Compound, Space group, Case, Functional, Isomer shift against InSb (Sb) [mm/s], Quadrupole coupling (Sb) [mm/s], Field gradient Vzz (Sb) [×10²¹ V/m²], Field gradient's asymmetry (Sb)
Cs₃SbS₄·H₂O, P2₁/c, 121Sb Mössbauer resonance, r2SCAN+rVV10, 3.01, -0.50, 1.14, 0.89
Cs₃Sb₂Br₉, P-3m1, 121Sb Mössbauer resonance, r2SCAN+rVV10, -8.65, 1.74, -3.96, 0.00
Rh2SbO6, P42/mnm, 121Sb Mössbauer spectrum, r²SCAN, 7.00, -3.29, 7.51, 0.24
CuSbS, Pnma, 121Sb Mössbauer spectrum, r²SCAN, -1.99, -11.08, 25.3, 0.67